Task: estimate the r2SCAN result for an In atom (bonded to 6 O; 3.51 Å from the defect) at an O vacancy holding one H (charge -1; as H on metal; the missing O was bonded to 2 In, 1 Ga and 1 Zn; nearest metals Zn at 2.0 Å, Ga at 2.1 Å, In at 2.3 Å, In at 2.5 Å and In at 3.2 Å) in a-InGaZnO (In:Ga:Zn = 3:1:1) (remark: not checked against measurements; a learned potential made the glass; it may ionize in a larger cell; metals trap two of the electrons, and in HSE06 such forms are almost never as stable as charge +1; without the cell's charged background, about 0.2 eV higher per unit of positive charge; with the core hole its sign may differ).
Answer: In 1s XPS binding energy shift (initial-state approximation) referenced to the mean of all In sites in the defect-free film -0.25 eV and initial-state In 1s core-level binding energy shift relative to the same atom in the defect-free structure -0.09 eV

Task: estimate the r2SCAN result for an In atom (bonded to 6 O; 3.58 Å from the defect) at interstitial H (charge -1; as H on metal; nearest metals In at 2.0 Å, In at 2.0 Å, Ga at 3.0 Å, Ga at 3.2 Å and In at 3.5 Å) in amorphous In-Ga oxide (In:Ga = 2:1) (remark: not checked against measurements; a learned potential made the glass; usually not the lowest form at this charge; includes a lasting rearrangement of the glass; without the cell's charged background, about 0.2 eV higher per unit of positive charge; with the core hole its sign may differ).
Answer: In 1s XPS binding energy shift (initial-state approximation) referenced to the mean of all In sites in the defect-free film -0.18 eV and initial-state In 1s core-level binding energy shift relative to the same atom in the defect-free structure 0.00 eV

Q: What does r2SCAN give for an In atom (bonded to 5 O; to 6 O without the defect; 3.38 Å from the defect) at interstitial H (charge -1; as a hydroxyl; nearest metals Ga at 2.5 Å, In at 2.7 Å, Ga at 3.1 Å, In at 3.2 Å and Ga at 3.2 Å) in amorphous In-Ga oxide (In:Ga = 1:2) (remark: not checked against measurements; a learned potential made the glass; the structure isn't a minimum in HSE06; metals trap two of the electrons, and in HSE06 such forms are almost never as stable as charge +1; includes a lasting rearrangement of the glass; without the cell's charged background, about 0.2 eV higher per unit of positive charge; with the core hole its sign may differ)?
A: The In 1s XPS binding energy shift (initial-state approximation) referenced to the mean of all In sites in the defect-free film is 0.09 eV and the initial-state In 1s core-level binding energy shift relative to the same atom in the defect-free structure is 0.28 eV.

Task: estimate the r2SCAN result for an In atom (with a share of the trapped electrons; neighbours O at 2.11, 2.14, 2.17 and 2.19 Å; nearest metal In at 2.92 Å; 4.39 Å from the defect) at interstitial H (charge -1; as a hydroxyl; nearest metals Zn at 2.5 Å, Zn at 2.6 Å, Zn at 2.6 Å, In at 2.7 Å and In at 2.8 Å) in amorphous In-Zn mixed oxide with a molar In-to-Zn ratio of 2:1 (remark: not checked against measurements; a learned potential made the glass; it may ionize in a larger cell; metals trap two of the electrons, and in HSE06 such forms are almost never as stable as charge +1; without the cell's charged background, about 0.2 eV higher per unit of positive charge; with the core hole its sign may differ).
Answer: In 1s XPS binding energy shift (initial-state approximation) referenced to the mean of all In sites in the defect-free film 0.41 eV and initial-state In 1s core-level binding energy shift relative to the same atom in the defect-free structure 0.12 eV

Task: estimate the r2SCAN result for an In atom (bonded to 5 O; 3.63 Å from the defect) at interstitial H (charge -1; as H on metal; nearest metals In at 1.8 Å, In at 1.9 Å, Zn at 2.2 Å, Zn at 3.5 Å and In at 3.5 Å) in amorphous In-Zn mixed oxide with a molar In-to-Zn ratio of 5:1 (remark: not checked against measurements; a learned potential made the glass; usually not the lowest form at this charge; without the cell's charged background, about 0.2 eV higher per unit of positive charge; with the core hole its sign may differ).
Answer: In 1s XPS binding energy shift (initial-state approximation) referenced to the mean of all In sites in the defect-free film 0.22 eV and initial-state In 1s core-level binding energy shift relative to the same atom in the defect-free structure 0.04 eV

Q: What does r2SCAN give for an In atom (bonded to 5 O; to 6 O without the defect; 2.49 Å from the defect) at an O vacancy holding one H (charge +1; as H on metal; the missing O was bonded to 2 In and 2 Ga; nearest metals Ga at 1.8 Å, Ga at 2.1 Å, In at 2.5 Å, In at 2.6 Å and In at 3.6 Å) in amorphous In-Ga-Zn oxide (In:Ga:Zn = 3:2:1) (remark: not checked against measurements; a learned potential made the glass; without the cell's charged background, about 0.2 eV higher per unit of positive charge; with the core hole its sign may differ)?
A: The In 1s XPS binding energy shift (initial-state approximation) referenced to the mean of all In sites in the defect-free film is 0.47 eV and the initial-state In 1s core-level binding energy shift relative to the same atom in the defect-free structure is 0.40 eV.